First-principles data

monoclinic PtAl (C2/m) by PET-OMAD-S (machine-learned potential) => energy relative to the P213 phase 75.70 meV per atom